DFT results

Formula  Symmetry  Case  Method  Remark  Result
PuIn2  P6/mmm  -  HSE06  not the ground state; doubtful: it relaxed to a cell whose proportions differ from the given one's by over 8%  volume 26.1 Å³/atom
AlAuNd  P6̄2m  -  r2SCAN  -  computed band gap 0.00 eV
Ir₃Cr  Pm3̄m  +0.75% uniaxial strain along [111]  PBEsol  -  volume 13.5 Å³/atom
Sn₃P₄  P4̄3m  -  OFR2  -  volume 24.7 Å³/atom
NbTiHf₄N₆  P3m1  +1.8% shear strain between [0001] and [1-100]  r2SCAN  -  density of states within about 0.4 eV of the Fermi level 0.324 states/eV per atom; energy relative to the unstrained cell 2.423 meV/atom; shear stress 3.904 GPa
Y5ScPt3Pd3  Imm2  -  MACE-MPA-0 (machine-learned potential)  without LO-TO splitting  highest zone-center phonon frequency 177 cm-1
Pd7Ge  Fm-3m  +1.2% biaxial strain in the (001) plane  PET-OMat-S (machine-learned potential)  -  energy relative to the unstrained cell 0.982 meV/atom; mean in-plane stress, positive in tension 0.839 GPa
Pd₃CuSr₂P₄  P4̄m2  on the lattice of Sr2CuNi3P4  PBEsol  -  density of states within about 0.2 eV of the Fermi level 0.313 states/eV per atom
Mg₃Cd₃S₂Se₄  P3m1  -3% uniaxial strain along [11-20]  HSE06  -  volume 26.1 Å³/atom
Al₂Au₂Ni₂ZrHf  P3m1  -  PBEsol  -  volume 16.1 Å³/atom
Hg₃Cd₂S₂Se₃  Cm  -  N12  -  formation energy -0.29 eV/atom
W₂LaSiGeC  P4mm  -  HSE06  -  density of states within about 0.2 eV of the Fermi level 0.273 states/eV per atom; shear modulus (Hill average) 123.0 GPa; Young's modulus (Hill average) 303.0 GPa; elastic constant C11 439.9 GPa; elastic constant C12 84.98 GPa; elastic constant C13 91.22 GPa
Cd2SnSe3S  Cm  +2.4% uniaxial strain along [001]  HSE06  -  volume 29.8 Å³/atom
PtPdMo  Cmmm  -  BEEF-vdW  -  formation energy -0.19 eV/atom
Ir₇Cr  Fm3̄m  -  PET-OMat-S (machine-learned potential)  -  bulk modulus 311 GPa
Pd₃Ni₃Co₂  P2/m  -  BEEF-vdW  -  net magnetic moment 0.81 μB/atom